{"formula": "Hf2TaZn", "sg": "P4/mmm", "xc": "r2SCAN", "C_abs/V of a small sphere in water (400–700 nm) [μm²/μm³]": 15, "C_abs/V of a small sphere in water (700–1350 nm) [μm²/μm³]": 6.2}